DFT results

FeKSiO₄ (F-43m, cubic) by r2SCAN+U+rVV10 -> calculated density 2.44 g/cm³
InI (Fm-3m, cubic) by r2SCAN meta-GGA -> calculated density 4.73 g/cm³, atomization energy per atom 2.33 eV per atom; vs expt.: InI (Cmcm): cohesive energy 2.35 eV per atom; InI (orthorhombic, Cmcm): density 5.32 g/cm³ (298 K)
Cu₂Ca (Imma, orthorhombic) by DFT (PBE) -> calculated density 4.92 g/cm³, decomposition energy (negative if stable) 12 meV per atom, atomization energy per atom 3.12 eV per atom, density of states at the Fermi level 0.38 per eV per atom
CoO2H (R-3m), no spin by r2SCAN meta-GGA -> calculated density 5.05 g/cm³, atomization energy per atom 4.43 eV per atom; vs expt.: CoO2H (R-3m): density 4.6 g/cm³
2H-NbLiS₂ by r2SCAN meta-GGA -> calculated density 4.29 g/cm³, decomposition energy (negative if stable) -62 meV per atom
CsCl-type RuV by r2SCAN meta-GGA -> calculated density 9.38 g/cm³, decomposition energy (negative if stable) 17 meV per atom, atomization energy per atom 5.80 eV per atom, density of states at the Fermi level 0.97 per eV per atom
Cs4KBr5 (I-4m2) by r2SCAN+rVV10 -> calculated density 4.06 g/cm³, decomposition energy (negative if stable) 42 meV per atom, atomization energy per atom 3.15 eV per atom
Sn₂K₂Se₅ (C2/c, monoclinic) by r2SCAN+rVV10 -> calculated density 4.42 g/cm³, decomposition energy (negative if stable) -7 meV per atom, atomization energy per atom 3.34 eV per atom